DFT results

[HSE06+D3(BJ)] GaAs5 in Cc: calculated band gap = 0.71 eV
[HSE06+D3] C8H9NS in P-1: calculated band gap = 3.33 eV
[DFT-PBEsol] Mo3RuIrPt in Amm2, +2.4% uniaxial strain along [001]: calculated band gap = 0.00 eV
[rSCAN] CaCu3InS4 in Ama2: calculated band gap = 0.88 eV
[DFT-HSE06] Hf6SnBi2 in P-62m, ordered, space group P-62m, 50% unlike pairs: calculated band gap = 0.00 eV
[PBEsol+DMFT] cubic Laves phase ZrCo2, (001) in-plane biaxial strain of +0.5%: calculated band gap = 0.00 eV
[PBEsol+SOC] Fe7Ge in I4/mmm: calculated band gap = 0.00 eV
[OFR2] Na2YBiO4 in P2/m: calculated band gap = 2.24 eV
[DFT-HSE06] URuB4 in Cmmm, ε = +3% along [001], all other strain components zero: calculated band gap = 0.00 eV
[DFT-r2SCAN] BaAl2TiO6 in R-3, ordered, space group R-3, 67% unlike pairs: calculated band gap = 3.78 eV
[DFT-HSE06] ordered Mg0.375Hg0.625S in R3m: calculated band gap = 1.29 eV
[DFT-HSE06] Cd4MnPd5 in P4/mmm (remark: not the ground state): calculated band gap = 0.00 eV
[DFT-HSE06] Ni3PdInBi in P-6m2: calculated band gap = 0.00 eV
[DFT-PBEsol] α-quartz silica, shear strain of +1.5% between the [0001] and [11-20] directions: calculated band gap = 5.69 eV [lab value: unstrained SiO2 (quartz, P3121): band gap = 9.0 eV (approximate)]
[AM05] TiCr2NbO8 in C222: calculated band gap = 0.00 eV
[N12-SX] NbSn2S6 in C2/m, +3% [001] uniaxial strain: calculated band gap = 0.00 eV